PET-MAD-S 1.6 (machine-learned potential) run on BaGa2SiN4 (I-42m) finished: elastic tensor component C44 = 84.42 GPa, Poisson's ratio (Voigt–Reuss–Hill average) = 0.299, longitudinal wave velocity of the polycrystalline aggregate = 6.373 km/s, polycrystalline transverse sound velocity = 3.410 km/s, Debye characteristic temperature from elastic data = 483.1 K
optB88-vdW run on diyttrium carbide electride (R-3m), under biaxial strain of -1.6% in the (0001) plane finished: electronic DOS in a window of about ±0.2 eV centered on the Fermi energy = 0.886 states/eV per atom, mean carrier speed at the Fermi energy = 2.356 10⁵ m/s, elastic strain energy = 7.029 meV per atom, avg. in-plane stress (+ = tension) = -3.109 GPa